With HSE, we obtain for SrHPO4 (P212121) a HSE06 Fermi surface complexity factor for electrons of 1, a HSE06 electron effective mass along the lightest direction of 0.48 m_0, a m_e* (HSE06, heaviest direction) of 0.50 m_0, a smallest HSE06-calculated vertical energy difference between the electron band and the next band near the CB edge of 1.69 eV, an assured n-type complexity factor calculated with the HSE06 hybrid functional of 1 and an assured electron density-of-states effective mass (HSE06) of 0.48 m_0.
Calculations on Mg4CdO5 (#166) with HSE yield a HSE06 Fermi surface complexity factor for electrons of 1, a HSE06 electron effective mass along the lightest direction of 0.44 m_0, a m_e* (HSE06, heaviest direction) of 0.75 m_0, a smallest HSE06-calculated vertical energy difference between the electron band and the next band near the CB edge of 2.51 eV, an assured n-type complexity factor calculated with the HSE06 hybrid functional of 1 and an assured electron density-of-states effective mass (HSE06) of 0.49 m_0.